DFT results

We ran r²SCAN on RbGaPH in P3m1 and found that its hole mass (in the ab plane) is 0.75 m_e and its hole mass (along c) is 0.77 m_e. When Ag3Cl2F in I4/mmm is calculated with r²SCAN, the hole mass (in the ab plane) is 0.56 m_e and the hole mass (along c) is 43 m_e.